Within LDA, Ga4Al4N2As5P in Cm, #8 (remark: doubtful: it includes the strain energy of another functional's geometry) is found to have an alloy formation enthalpy from the Cm parent compounds Ga2Al2NP3 and Ga2Al2NAs3 of 9.042 meV per atom.
TaV3Zr4C4N4 in P3m1, #156 was studied in PBE (remark: doubtful: it includes the strain energy of another functional's geometry), where its alloy formation enthalpy from the P3m1 parent compounds TaZrCN and VZrCN equals 4.218 meV per atom.
Al3InN4 in Pmmm, #47 was studied in PET-OMAD-S (machine-learned potential), where its formation enthalpy equals -0.9 eV/atom.
The (11-20) facet of Ca2SbCl in P3m1, #156 (thickness t = 9.2 Å) was studied in PBEsol, where its calculated band gap equals 1.3 eV.